Simulation summary

r2SCAN run on Ca4SnS5 in I4 finished: linear pressure coefficient of E_g = -119 meV/GPa, theoretical volumetric deformation potential of the energy gap = 6.88 eV, theoretical change in the smallest direct energy gap per unit volumetric strain = 4.93 eV, bulk modulus = 58.0 GPa
r2SCAN run on orthorhombic dirubidium chromate in Pnma finished: average Bader volume of Rb = 25.3 Å³, average Bader volume of Cr = 7.1 Å³, average Bader volume of O = 18.0 Å³